DFT results

Compound, Space group, Case, Theory, Remark, Result
Ni2Si, Pnma, "free-standing 0.35 nm thick (001) film, 6 atomic layers, both faces Ni-terminated and cut 0.64 Å above the next Si layer", PBEsol on rescaled r2SCAN geometries, -, "electronic density of states at the Fermi energy, N(EF) 0.532 states/(eV atom)"
amorphous Ru54Ta36N10, -, melt-quenched, PBEsol, a learned potential made the glass, Fermi-level density of states 0.73 states/(eV atom)
tetragonal tantalum phosphide, I4₁md, "isolated 1.09 nm thick (112) slab, 10 atomic layers, unlike faces with the top one Ta-terminated", r2SCAN, "magnetic here, unlike the bulk, perhaps spuriously; functionals differ widely on its moments", "electronic density of states at the Fermi energy, N(EF) 0.544 states/(eV atom)"
cubic titanium nitride, Fm3̄m, "randomly distributed Si_Ti substitutional defects, 12.0 per 100 lattice sites, or 24% of the Ti sites", LDA on PBEsol geometries, -, "electronic density of states at the Fermi energy, N(EF) 0.37 states/(eV atom)"
amorphous solid Ti₃Al, -, melt-quenched, r2SCAN on PBEsol geometries, a learned potential made the glass, Fermi-level density of states 1.1 states/(eV atom); energy above the P63/mmc crystal 0.207 eV/atom
orthorhombic zirconium disilicide, Cmcm, "randomly distributed Zr vacancies, 11.8 per 100 lattice sites, or 35% of the Zr sites", PBEsol, "many defects may have changed form on relaxing; a cell changed shape, which a film might not allow", "electronic density of states at the Fermi energy, N(EF) 0.38 states/(eV atom)"
cubic cobalt monosilicide, P2₁3, "isolated [111] wire in vacuum, 0.75 nm in diameter,, 32 atoms per repeat, as Co16Si16", r2SCAN, "partly reconstructed from the ideal cut; a lower magnetic state may have been missed; magnetic here, unlike the bulk, perhaps spuriously", smeared DOS at EF (Fermi level inside the gap) 0.103 states/(eV atom)
cubic scandium trialuminide, Pm3̄m, "isolated 3.07 nm thick (111) slab, 13 atomic layers", r2SCAN, -, "electronic density of states at the Fermi energy, N(EF) 0.316 states/(eV atom)"